* CaRhIrSn2 in P4/nmm, (100) surface, 8.8 Å film: GGA-PBEsol work function Φ 4.11 eV
* Ba6SnGeO2 in Fm-3m: LDA ΔH_f -1.57 eV atom⁻¹
* orthorhombic LaGaO3 in Pnma, C substituting for O (site 1 of 2), 1 in 24: GGA-PBEsol substitution energy E_sub 8.36 eV
* CaLiSb in Pnma, Ni_Li, 1/8 substitution: GGA-PBEsol (remark: doubtful) substitution energy E_sub 1.44 eV